Computed values

| Formula | Space group | Case | Functional | Remark | Result |
|---|---|---|---|---|---|
| IrKS2 | R-3m | - | DFT-PBEsol | - | hole effective mass (harmonic mean over directions) 0.846 m0; Voigt–Reuss–Hill shear modulus 43.49 GPa; modulus of elasticity (Hill average) 109.7 GPa; C11 187.9 GPa; C12 55.35 GPa |
| ordered CdAs1.75P0.25 | P1 | - | DFT-PBEsol | doubtful | hole effective mass (harmonic mean over directions) 0.576 m0 |
| Bi2Ca3Sr2O2 | P-4m2 | - | DFT-PBEsol | - | hole effective mass (harmonic mean over directions) 0.177 m0; Voigt–Reuss–Hill shear modulus 28.45 GPa; modulus of elasticity (Hill average) 71.86 GPa; maximum zone-centre phonon frequency ω_max of the modelled cell 419.4 cm^-1; energy relative to the composition-weighted average of Sr5Bi2O2 and Ca5Bi2O2 in their P4/mmm forms 10.68 meV per atom; VRH Poisson's ratio 0.263 |
| Mg6S5Te | C222 | - | DFT-r2SCAN | doubtful | hole effective mass (harmonic mean over directions) 1.088 m0 |
| RaCoO6At | P312 | - | DFT (LDA) | - | hole effective mass (harmonic mean over directions) 4.215 m0 |
| cubic rubidium lead bromide | Pm-3m | - | DFT-PBEsol | - | hole effective mass (harmonic mean over directions) 0.132 m0 |
| In3YLa2Se6 | C2/m | - | DFT-r2SCAN | - | hole effective mass (harmonic mean over directions) 0.280 m0; Voigt–Reuss–Hill shear modulus 20.04 GPa; modulus of elasticity (Hill average) 51.09 GPa; energy relative to the composition-weighted average of YInSe2 and LaInSe2 in their R-3m forms 3.908 meV per atom; VRH Poisson's ratio 0.275; longitudinal sound speed in the polycrystalline material 3.480 km/s |
| Sr2OPo | P4/nmm | - | rev-vdW-DF2 | - | hole effective mass (harmonic mean over directions) 0.559 m0 |
| ordered GeSe0.5Te0.5 | R3m | - | MGGAC | - | hole effective mass (harmonic mean over directions) 0.577 m0 |
| HgCsBrI2 | P2_1/m | - | DFT-r2SCAN | doubtful | hole effective mass (harmonic mean over directions) 1.276 m0 |
| VNICl3 | P-1 | - | HLE17 | doubtful | hole effective mass (harmonic mean over directions) 1.978 m0 |
| GaTaO4 | C2/m | - | DFT-PBEsol | doubtful | hole effective mass (harmonic mean over directions) 5.371 m0 |
| Al3GaBAs5 | R3m | - | MS-PBEl | - | hole effective mass (harmonic mean over directions) 0.200 m0 |
| Sc2LiAgHf2Se8 | Imm2 | - | BLYP | - | hole effective mass (harmonic mean over directions) 0.403 m0; energy relative to the composition-weighted average of ScLiHfSe4 and ScAgHfSe4 in their Imma forms 0.999 meV per atom |
| SnBaO2 | Pmmn | - | DFT (LDA) | - | hole effective mass (harmonic mean over directions) 1.564 m0 |
| ordered GeMgSe0.5STe0.5 | Cm | - | DFT-r2SCAN | - | hole effective mass (harmonic mean over directions) 0.306 m0; 50th-percentile optical transition energy 3.489 eV; energy relative to the composition-weighted average of Ge2Mg2S3Te and Ge2Mg2Se3Te in their Cm forms 6.608 meV per atom |
| digallium pentatelluride (Ga2Te5) | I4/m | - | mTASK | - | hole effective mass (harmonic mean over directions) 0.443 m0 |
| ordered Sn0.75Ge0.25S0.25Se1.75 | Cm | free-standing 2D crystal, number of layers: 2 | DFT-r2SCAN | - | hole effective mass (harmonic mean over directions) 0.332 m0 |
| Bi2Ba3S8 | P-3m1 | - | DFT-r2SCAN | - | hole effective mass (harmonic mean over directions) 1.175 m0 |
| ordered ScSbSe0.5S2.5 | Pm | - | r2SCAN+D3(BJ) | - | hole effective mass (harmonic mean over directions) 0.625 m0; energy relative to the composition-weighted average of ScSbSe3 and ScSbS3 in their P21/m forms -0.401 meV per atom |
| Ge2BiSb3Se8 | Pm | - | r2SCAN+rVV10 | doubtful: the gap is so narrow that the bands may be inverted | hole effective mass (harmonic mean over directions) 0.218 m0 |
| Cu2SbPS6 | Cm | - | DFT-r2SCAN | doubtful | hole effective mass (harmonic mean over directions) 3.416 m0 |
| ordered Cs0.5Rb0.5BrF | I4mm | - | MS1 | - | hole effective mass (harmonic mean over directions) 2.849 m0 |
| As4SeS3Br4 | Cm | - | BEEF-vdW | - | hole effective mass (harmonic mean over directions) 2.398 m0 |